DFT results

Hg2SnGeSb3P in P1 (under 4 GPa) was studied in HSE06 (remark: doubtful), where its calculated band gap equals 0.3 eV.

TaNbB4 in Immm was studied in HSEsol+SOC, where its calculated band gap equals 0.0 eV.

Within HSE06, YSc3AlN5 in Imm2 is found to have a calculated band gap of 1.3 eV.

TiNbMo3Al3 in Pmm2 (+1.5% [100]/[001] shear strain) was studied in PBEsol, where its calculated band gap equals 0.0 eV.

Within HSE06+D3, TiZr3S4Se4 in P3m1 ([1-100] axis strained uniaxially by +1%) is found to have a calculated band gap of 0.9 eV.

Measurements on V3Ir (Pm-3n) find a band gap of 0 eV (A15, a metal, no gap). Within MS2, A15 V3Ir is found to have a calculated band gap of 0.0 eV.

Ti5C2N3 in Immm (+3% biaxial strain in the (001) plane) was studied in HSE06, where its calculated band gap equals 0.0 eV.

CrAsS4 in C2/m (relaxed from C2) was studied in LDA, where its calculated band gap equals 0.0 eV.

Within PBEsol, BeMnS2 in I-42d is found to have a calculated band gap of 1.7 eV.

Ti3PtB4 in Pmmm (on the lattice of V3PtB4) was studied in SG4, where its calculated band gap equals 0.0 eV.

Within r2SCAN, MgNi2O3 in C2/c (remark: not the ground state) is found to have a calculated band gap of 1.3 eV.

Zr2OsCo in R-3m was studied in r2SCAN (remark: not the ground state), where its calculated band gap equals 0.0 eV.

Sr2PbH8 in C2/m (keeping the Sr2SnH8 lattice) was studied in PBEsol, where its calculated band gap equals 1.0 eV.

Ti3Te4 in P63/m was studied in HSEsol, where its calculated band gap equals 0.0 eV.

CsLaPb2O6 in P4/mmm was studied in HSEsol, where its calculated band gap equals 0.0 eV.

ZrTiNi4Te6 in Pm was studied in M06-SX, where its calculated band gap equals 0.0 eV.

Within HSE06, Ga2Sc3N5 in C2/m is found to have a calculated band gap of 2.2 eV.

copper fluorosilicate in P-1 was studied in PBEsol, where its calculated band gap equals 0.3 eV.

CuPN2 in I-42d was studied in GW (G0W0@HSE06), where its calculated band gap equals 3.4 eV.

Within DD-r²SCANH, CaLa2GeO6 in R-3 is found to have a calculated band gap of 7.1 eV.

Within PBEsol, Ag2Al in Cmmm is found to have a calculated band gap of 0.0 eV.

Within TM, As2Ga2S3Te3 in R3m is found to have a calculated band gap of 0.0 eV.

Within WC, TaFeGa5 in P4/mmm is found to have a calculated band gap of 0.0 eV.

NaAgBaFeV2O8 in P3m1 was studied in HSE06 (remark: doubtful: a missing or small moment may come from starting with too little spin, or none), where its calculated band gap equals 3.0 eV.

CdSnO2 in Pmm2 (under 16 GPa) was studied in LDA, where its calculated band gap equals 0.0 eV.

TaWTi3C5 in R3m was studied in PBEsol+DMFT, where its calculated band gap equals 0.0 eV.

SnGeC4 in Cm was studied in HSE06, where its calculated band gap equals 0.0 eV.

FePdAs in P4/nmm (keeping the FePdP lattice) was studied in HSE06, where its calculated band gap equals 0.0 eV.

C3H3BrN2O3 in P21/m (under biaxial strain of -0.5% in the (001) plane) was studied in HSE06+D3, where its calculated band gap equals 4.3 eV.

Within r2SCAN, Y4OTe5 in C2/m (remark: doubtful: it relaxed to a cell whose proportions differ from the given one's by over 8%) is found to have a calculated band gap of 0.5 eV.

Ti4Ta4TeSe3 in I4mm (keeping the Hf4Ta4TeSe3 lattice) was studied in r²SCAN+D3(BJ), where its calculated band gap equals 0.0 eV.

Sb2Se2Te in R-3m ([0001] axis strained uniaxially by +1%) was studied in HSE06+D3, where its calculated band gap equals 0.9 eV.